Calculated properties

## TiTaNi2Si2 (010) [Amm2, no. 38], 3.9 Å film
DFT (PBEsol) results
surface energy: 2.3 J/m²

## Ti3CoPd2 [P4/mmm, no. 123], Ti_Pd (q = 0), 24-atom cell, from the pure elements
DFT (PBEsol) results
defect formation energy: 1.4 eV

## TaPtAl [F-43m], neutral Al-on-Pt antisite, 24-atom cell, from the pure elements
DFT (PBEsol) results
remark: doubtful
defect formation energy: 5.1 eV

## MoRu3Si2 [P4/mmm], (101) surface, 11.0 Å film
DFT (PBEsol) results
density of states within about 0.2 eV of the Fermi level: 0.623 states/eV per atom

## Ca2Pt2Cd, thin (010)-oriented layer, about 9 Å thick
BLYP results
density of states within about 0.2 eV of the Fermi level: 0.373 states/eV per atom

## Y2NiF8 [C2/m], (110) surface, 11.0 Å film
DFT (r2SCAN) results
surface energy: 1.1 J/m²

## YVSe4 [I4_1/a, no. 88]
DFT (PBEsol) results
remark: doubtful: the cell is unstable against strain in DFT
elastic constant C11: 94.97 GPa
elastic constant C12: 56.07 GPa
elastic constant C13: 51.02 GPa
elastic constant C33: 84.21 GPa
elastic constant C44: 10.94 GPa

## MgPbTeSe [P-1, no. 2]
DFT (PBEsol) results
hole mass (harmonic mean over directions): 1.148 m_e